Simulation summary

Cu (Fm-3m), decohesion at a (111) layer of interstitial hydrogen atoms, 36.17 H per nm² or 2 per primitive cell of the plane, neutral cell, cut between atomic planes 2.06 Å apart by RPBE on rescaled r²SCAN geometries (remark: not checked against measurements; the guests by themselves already part the crystal) => energy per unit cross-sectional area to cleave into two relaxed surfaces -0.156 J/m²
Al (Fm-3m), cleavage fracture on (210) planes, cut between atomic planes 0.89 Å apart by r²SCAN+rVV10 on r²SCAN geometries (remark: not checked against measurements) => Griffith work of fracture after relaxation in a 1×1 in-plane cell (both fracture surfaces together) 2.68 J/m², sum of the unrelaxed surface energies of the two cleavage faces (γ_1 + γ_2) 2.75 J/m², ideal cleavage strength (rigid separation, estimated at the opening where the r2SCAN stress peaks) 15.0 GPa